When antipolar o-ZrO2 (Pbca) with 12.5% Al cation substitution compensated by 3.12% vacancies on the O sublattice (epitaxially strained to the (111) plane of the polar phase at 0% biaxial strain, in its own lowest-energy orientation, single Zr28Al4O62 SQS) is calculated with LDA (remark: not checked against measurements; the polar phase is strongly distorted), the energy difference from the polar Pca2_1 film, E − E_film(Pca2_1) is 27.4 meV per formula unit.
When a Ta_Hf center in ferroelectric orthorhombic hafnium oxide (charge -1, spin 1, about C1 symmetry, nucleus: Hf with 7 O at 2.05 to 2.23 Å, 3.42 Å from the atom with the most spin, mean of 2 alike) is calculated with r2SCAN on HSE06 geometries (remark: hardly checked against measurements for such a metal; the electron may be partly the host's own; the isotropic part lacks core polarization), the isotropic hyperfine coupling constant of ¹⁷⁷Hf is 7.26 MHz and the dipolar ¹⁷⁷Hf hyperfine coupling constant T (A∥ = a_iso + 2T) is -0.25 MHz.
When the gas-phase dissociative electron attachment e⁻ + YCl2(NEt2) → YCl(NEt2)⁻ (rearranged) + Cl is calculated with PBE0-D3(BJ)//ωB97X-D3(BJ) (remark: not checked against measurements), the thermochemical threshold E_th(0 K) is 4.45 eV.
We ran PBEsol on r2SCAN geometries on migration of the indium interstitial in diniobium nitride (space group P-31m) (remark: not checked against measurements; a lower, disordered structure isn't counted) and found that its activation energy for migration within the (001) plane is 0.53 eV, its E_m (3D) is 2.06 eV, its solution energy at the highest saddle point, relative to bulk In is 9.17 eV, its E_int − E_min, with E_int for the true interstitial and E_min for the lowest-energy form, on a host site is 0.00 eV and its activation energy for migration as a true interstitial, with no stop on a host atom's site is 0.53 eV.
We ran harmonic transition-state theory on r2SCAN+rVV10//rev-vdW-DF2 on the reaction Hf(CpH)(NH2)* → Hf(CpH)* + NH2* on Hf/N-terminated HfN(100) (remark: the same calculation in rev-vdW-DF2 missed its lab check on barriers) and found that its log₁₀ of the forward rate constant k_f (s⁻¹) at 200 °C is -1.1, its log₁₀ of the forward rate constant k_f (s⁻¹) at 300 °C is 1.4, its log₁₀ of the forward rate constant k_f (s⁻¹) at 400 °C is 3.1 and its log10 of the reverse rate coefficient in s⁻¹ per surface site at 300 °C, for unit coverages of the reacting species is 11.0.
We ran harmonic transition-state theory on optB88-vdW//rev-vdW-DF2 on the reaction Hf(CH2)(CH3)Cp2* → Hf(CH3)Cp2* + CH2* on Si-terminated HfSi(210) (axes b < c < a) (remark: the same calculation in rev-vdW-DF2 missed its lab check on barriers) and found that its log₁₀ of the forward rate constant k_f (s⁻¹) at 200 °C is 3.7, its log₁₀ of the forward rate constant k_f (s⁻¹) at 300 °C is 5.4, its log₁₀ of the forward rate constant k_f (s⁻¹) at 400 °C is 6.6 and its log10 of the reverse rate coefficient in s⁻¹ per surface site at 300 °C, for unit coverages of the reacting species is 3.8.
When N on O's site in amorphous In-Ga-Zn oxide (In:Ga:Zn = 2:2:1) (at an O site originally bonded to Ga at 1.85 Å, Ga at 1.86 Å, In at 2.25 Å) is calculated with DD-PBE0 (remark: a learned potential made the glass; not checked against measurements, and a related check on crystals missed; one site in one model; includes a lasting rearrangement of the glass), the E_c − ε(+/−) is 1.00 eV and the ε(+/−) − E_v is 2.42 eV.
We ran r2SCAN+rVV10 on CO2 on fluorinated wurtzite ZnO(10-10) with 11.9 F/nm² (molecular adsorbate, areal density 0.75 nm⁻²) (remark: the surface is metastable, as it has a lower form) and found that its q_ads (Bader, net) is 0.00 e and its vacuum level shift upon adsorption is -0.12 eV.